Calculated properties

According to r²SCAN, LiSr2AgO4 in P4/mmm (remark: doubtful) has a static dielectric constant of 14.
According to r²SCAN, Ba2LaNbO6 in R-3 has a static dielectric constant of 60. Measurements on BaLa0.5Nb0.5O3 (alloy) find a static permittivity of 45 (ceramic, microwave frequency).